Computed values

Hf3ZrCN2 (R3m, No. 160), [11-20] axis strained uniaxially by +3% by PET-OMAD-S (machine-learned potential) => E_strain 10.79 meV per atom, uniaxial stress (tension positive) 8.400 GPa
CsKInBi (R3m, No. 160), P = 2 GPa by DFT (r2SCAN) => directional harmonic mean hole mass ⟨1/m_h*⟩⁻¹ 0.651 mₑ
NaCuSe (Cmme, No. 67), biaxially strained by +1% in the (001) plane by DFT-PBEsol => unit-cell parameter a 6.915 Å, b-axis lattice constant 8.625 Å, unit-cell edge length c 4.875 Å, ρ 3.780 g/cm³, nearest-neighbor distance averaged over all atoms 2.480 Å, smallest first-neighbour distance of copper 2.252 Å
MnTcF6 (Fm-3m, No. 225), spin polarization neglected by DFT-PBEsol => unit-cell parameter a 7.655 Å, ρ 3.952 g/cm³, nearest-neighbor distance averaged over all atoms 1.882 Å
Ti3FeCu (Fmmm, No. 69) by DFT (LDA) => computed E_g 0.00 eV
3R graphite (carbon), [11-20] axis strained uniaxially by +1.5% by GFN1-xTB (tight binding) => E_strain 6.250 meV per atom, uniaxial stress (tension positive) 15.48 GPa
Ag3Ge (Pmmn) by DFT-PBEsol => reflectivity at 589 nm 65.14 %, n(589 nm) 3.055, optical constant k at λ = 589 nm 4.314, n(193 nm) 1.034, optical constant k at λ = 193 nm 1.662
Mg3PtAu2 (P4/mmm, No. 123) by DFT (LDA) => volume 16.2 A^3/atom
Au3AgIn4 (R3, No. 146) by DFT-PBEsol => ρ 11.65 g/cm³, nearest-neighbor distance averaged over all atoms 2.807 Å, unit-cell parameter a 8.565 Å, unit-cell edge length c 7.793 Å, average distance from the In site to the atoms in its nearest-neighbour shell 2.883 Å
Pb2FeTaO6 (lead iron tantalate) (Pmm2, No. 25) by MS2 (remark: not the ground state) => computed E_g 0.00 eV
NbW3S7Se (P3m1, No. 156) by r2SCAN+rVV10 => computed E_g 0.00 eV
Hf3TaAl2C2 (P-6m2) by PET-OMAD-S (machine-learned potential) => ΔE_f -0.69 eV per atom